Calculated properties

Formula, Symmetry, System, Theory, Remark, Result
trigonal Hf4TaSe10, P-3m1, "Cl at the Se position (site 1 of 5), 1/40 substitution", r²SCAN, -, average DOS within approximately ±0.4 eV of the Fermi level 0.247 states/eV per atom
hexagonal BaTiBi3, P63/mmc, "(10-10) slab, t_film = 6.5 Å", HSE, -, calculated VBM–CBM gap 0.00 eV
monoclinic CsPd2F5, C2/m, "neutral native F interstitial, 32-site supercell", WC, "doubtful: the cells may differ in a second way, such as a distortion that only some of them made, so their differences needn't come from the stated change", average DOS within approximately ±0.4 eV of the Fermi level 0.495 states/eV per atom
monoclinic Y4CuIn, P21/m, -, HSE, -, average DOS within approximately ±0.4 eV of the Fermi level 0.628 states/eV per atom